| formula | symmetry | case | functional | result |
|---|---|---|---|---|
| B6Mn5 | Cmmm, No. 65 | - | PBEsol | calculated E_gap 0.00 eV |
| Ta2V3Mn | R-3m | (21-31) surface, no spin | r2SCAN | γ_surf 3.40 J m-2 |
| BiCaHg2 | I4/mmm, No. 139 | - | r²SCAN+rVV10 | mean atomic volume 26.1 Å^3/atom |
| α-GeO8P2Sr | - | - | r2SCAN | net spin moment 0.00 Bohr magnetons per atom |